Simulation summary

We ran r2SCAN on an O atom (bonded to 1 In, 1 Ga and 2 Zn; 3.91 Å from the defect) at an O vacancy (charge +2; the missing O was bonded to 1 In, 1 Ga and 1 Zn; nearest metals Ga at 2.1 Å, In at 2.5 Å, Zn at 2.5 Å, In at 3.3 Å and Ga at 3.4 Å) in low-density amorphous structure of InGaZnO4 at 4.75 grams per cubic centimetre (remark: such values missed their lab check; a learned potential made the glass) and found that its oxygen-17 quadrupolar coupling C_Q is -1.38 MHz and its η (EFG) is 0.84.